DFT results

compound; space group; case; functional; electronic density of states near the Fermi level (within about 0.4 eV) [states/eV per atom]
Zr₅P₂Se₄; C2/m, monoclinic; Pb_Zr (site 1 of 3), site fraction 1/15; rVV10; 0.459
ScCu4P2; P42/mnm; neutral Cu-on-Sc antisite, 28-atom cell; GAM; 0.265
Sn3SbBi3; P-1; -; HSE06; 0.460
TiCu₂Sb; P4/mmm, tetragonal; neutral Va_Ti, simulation box of 32 atoms; PBEsol; 0.528
PdTe2; P-3m1; -; r2SCAN+rVV10; 0.460
CuInAl; Ima2; Zn substituting for Al, 25% Zn; LDA; 0.329
Y₄As₃Te; Pmmm, orthorhombic; I_Te, site fraction 1/4; HSE06; 0.230
CaRh₆As₄; P6̄m2, hexagonal; P_As (9-fold site), site fraction 1/12; HSE03; 0.370